Simulation summary

Task: estimate the r²SCAN shifted to the HSE06 gap result for Ba7EuIr2O12 [R32].
Answer: refractive index in the long-wavelength limit 2.47, electronic part of the relative permittivity (εel) 6.09, 589 nm refractive index 1.57, Δn (long-wavelength limit) 0.354, Δn(589 nm) 1.480 and direct optical absorption onset E_onset at 1 μm⁻¹ 1.18 eV

Task: estimate the HSE06 result for At2H12Sr7 [P-6].
Answer: calculated VBM–CBM gap 4.06 eV

Task: estimate the r2SCAN result for LiMnO6Te [P312].
Answer: electron occupation of the 2p subshell per oxygen atom 4.9 and occupied O 2p band center relative to the Fermi level -2.66 eV

Q: What does r2SCAN give for PdRu4Ti5 [P4/mmm]?
A: The elastic modulus c11 is 377 GPa, the elastic modulus c12 is 127 GPa, the elastic modulus c13 is 157 GPa, the elastic modulus c33 is 297 GPa, the elastic modulus c44 is 83.1 GPa and the elastic modulus c66 is 82.5 GPa.